wurtzite AlN with In on 16.7% of the cation sites and Y on 16.7% of the cation sites (stress-free, one quasi-random Al32In8Y8N48 cell) was studied in DFT (PBEsol), where its static permittivity perpendicular to c (at fixed strain) equals 10.31 and its static permittivity along c (at fixed strain) equals 12.46.
Within DFT (r2SCAN), wurtzite AlN with Mg on 25% of the cation sites and Ta on 12.5% of the cation sites ((0001) film at +3% biaxial strain, one quasi-random Al30Mg12Ta6N48 cell) (remark: not checked against measurements) is found to have a static permittivity perpendicular to c (at fixed strain) of 9.47 and a static permittivity along c (at fixed strain) of 13.05.
Within DFT (PBEsol), In-substituted wurtzite GaN (33.3% cation-site substitution) ((0001) film, +2% biaxial strain, one Ga32In16N48 SQS) (remark: not checked against measurements) is found to have a static permittivity perpendicular to c (at fixed strain) of 12.34 and a static permittivity along c (at fixed strain) of 13.33.
w-ZnO with 12.5% In and 6.25% compensating vacancies on the cation sublattice (relaxed lattice parameters and positions (zero stress), one Zn39In6O48 SQS, no configurational averaging) was studied in DFT-LDA (remark: not checked against measurements; the gap is narrow, which makes responses unsure), where its static permittivity perpendicular to c (at fixed strain) equals 10.04 and its static permittivity along c (at fixed strain) equals 11.90.
Within DFT (r2SCAN), wurtzite AlN with Mg on 8.33% of the cation sites and Zr on 8.33% of the cation sites (stress-free, one quasi-random Al40Mg4Zr4N48 cell) is found to have a static permittivity perpendicular to c (at fixed strain) of 8.62 and a static permittivity along c (at fixed strain) of 11.17.
Within DFT (r2SCAN), w-GaN:(Be,O) with Be substituting 2.08% of cations and O substituting 2.08% of anions (relaxed lattice parameters and positions (zero stress), one Ga47BeN47O SQS, no configurational averaging) (remark: not checked against measurements) is found to have a static permittivity perpendicular to c (at fixed strain) of 9.72 and a static permittivity along c (at fixed strain) of 10.62.
wurtzite GaN with Y on 25% of the cation sites (stress-free, one quasi-random Ga36Y12N48 cell) was studied in DFT (r2SCAN) (remark: not checked against measurements), where its static permittivity perpendicular to c (at fixed strain) equals 11.21 and its static permittivity along c (at fixed strain) equals 13.86.
wurtzite GaN with Ca on 8.33% of the cation sites and Zr on 8.33% of the cation sites (stress-free, one quasi-random Ga40Ca4Zr4N48 cell) was studied in r²SCAN+rVV10 (remark: not checked against measurements), where its static permittivity perpendicular to c (at fixed strain) equals 10.58 and its static permittivity along c (at fixed strain) equals 12.61.
Within DFT (r2SCAN), Mg-Hf co-doped wurtzite AlN with 16.7% Mg and 16.7% Hf on the cation sites ((0001) film, -2% biaxial strain, one Al32Mg8Hf8N48 SQS) (remark: not checked against measurements) is found to have a static permittivity perpendicular to c (at fixed strain) of 8.74 and a static permittivity along c (at fixed strain) of 10.96.
Within DFT-LDA, Be-substituted wurtzite ZnO (25% cation-site substitution) ((0001) film, -1% biaxial strain, one Zn36Be12O48 SQS) (remark: not checked against measurements) is found to have a static permittivity perpendicular to c (at fixed strain) of 8.49 and a static permittivity along c (at fixed strain) of 9.52.
Within DFT (PBEsol), B-substituted wurtzite AlN (8.33% cation-site substitution) ((0001) film, 0% biaxial strain, one Al44B4N48 SQS) (remark: not checked against measurements) is found to have a static permittivity perpendicular to c (at fixed strain) of 8.59 and a static permittivity along c (at fixed strain) of 10.18.
La-substituted wurtzite Al0.67Sc0.33N (8.33% cation-site substitution) ((0001) film, -1% biaxial strain, one Al28Sc16La4N48 SQS) was studied in r²SCAN+rVV10 (remark: not checked against measurements), where its static permittivity perpendicular to c (at fixed strain) equals 11.23 and its static permittivity along c (at fixed strain) equals 14.61.
B-substituted wurtzite Al0.75Sc0.25N (8.33% cation-site substitution) ((0001) film, -2% biaxial strain, one Al32Sc12B4N48 SQS) was studied in DFT-LDA (remark: not checked against measurements), where its static permittivity perpendicular to c (at fixed strain) equals 10.46 and its static permittivity along c (at fixed strain) equals 11.92.
Within DFT-LDA, Mg-Ti co-doped wurtzite AlN with 12.5% Mg and 12.5% Ti on the cation sites (relaxed lattice parameters and positions (zero stress), one Al36Mg6Ti6N48 SQS, no configurational averaging) is found to have a static permittivity perpendicular to c (at fixed strain) of 9.37 and a static permittivity along c (at fixed strain) of 12.09.
w-AlN:(Hf,C) with Hf substituting 2.08% of cations and C substituting 2.08% of anions (relaxed lattice parameters and positions (zero stress), one Al47HfCN47 SQS, no configurational averaging) was studied in DFT (PBEsol), where its static permittivity perpendicular to c (at fixed strain) equals 8.47 and its static permittivity along c (at fixed strain) equals 10.94.
Mg-Hf co-doped wurtzite Al0.75Sc0.25N with 8.33% Mg and 8.33% Hf on the cation sites (relaxed lattice parameters and positions (zero stress), one Al28Sc12Hf4Mg4N48 SQS, no configurational averaging) was studied in DFT (r2SCAN), where its static permittivity perpendicular to c (at fixed strain) equals 9.51 and its static permittivity along c (at fixed strain) equals 13.60.
B-substituted wurtzite GaN (16.7% cation-site substitution) ((0001) film, +2% biaxial strain, one Ga40B8N48 SQS) was studied in DFT (r2SCAN) (remark: not checked against measurements), where its static permittivity perpendicular to c (at fixed strain) equals 10.79 and its static permittivity along c (at fixed strain) equals 11.12.
Within DFT (r2SCAN), hexagonal wurtzite AlN having Mg on 6.25% of its cation sites and compensating vacancies on 2.08% of its N sites (relaxed lattice parameters and positions (zero stress), one Al45Mg3N47 SQS, no configurational averaging) is found to have a static permittivity perpendicular to c (at fixed strain) of 7.90 and a static permittivity along c (at fixed strain) of 9.35.
Be-Ge co-doped wurtzite GaN with 8.33% Be and 8.33% Ge on the cation sites (relaxed lattice parameters and positions (zero stress), one Ga40Be4Ge4N48 SQS, no configurational averaging) was studied in r²SCAN+rVV10 (remark: not checked against measurements), where its static permittivity perpendicular to c (at fixed strain) equals 9.75 and its static permittivity along c (at fixed strain) equals 10.92.
Within DFT (r2SCAN), w-Al0.75Sc0.25N with 6.25% Hf and 2.08% compensating vacancies on the cation sublattice ((0001) film, +1% biaxial strain, one Al32Sc12Hf3N48 SQS) (remark: not checked against measurements) is found to have a static permittivity perpendicular to c (at fixed strain) of 9.63 and a static permittivity along c (at fixed strain) of 15.63.
Within DFT (r2SCAN), Y-substituted wurtzite AlN (16.7% cation-site substitution) ((0001) film, +1% biaxial strain, one Al40Y8N48 SQS) (remark: not checked against measurements) is found to have a static permittivity perpendicular to c (at fixed strain) of 9.33 and a static permittivity along c (at fixed strain) of 11.69.
Within DFT (PBEsol), Y-substituted wurtzite Al0.67Sc0.33N (12.5% cation-site substitution) (relaxed lattice parameters and positions (zero stress), one Al26Sc16Y6N48 SQS, no configurational averaging) is found to have a static permittivity perpendicular to c (at fixed strain) of 10.98 and a static permittivity along c (at fixed strain) of 16.39.
Within DFT-LDA, Li-Si co-doped wurtzite GaN with 2.08% Li and 4.17% Si on the cation sites (relaxed lattice parameters and positions (zero stress), one Ga45Si2LiN48 SQS, no configurational averaging) (remark: not checked against measurements) is found to have a static permittivity perpendicular to c (at fixed strain) of 9.78 and a static permittivity along c (at fixed strain) of 10.81.
Within r²SCAN+rVV10, Mg-Zr co-doped wurtzite AlN with 8.33% Mg and 8.33% Zr on the cation sites ((0001) film, +3% biaxial strain, one Al40Mg4Zr4N48 SQS) (remark: not checked against measurements) is found to have a static permittivity perpendicular to c (at fixed strain) of 9.14 and a static permittivity along c (at fixed strain) of 12.45.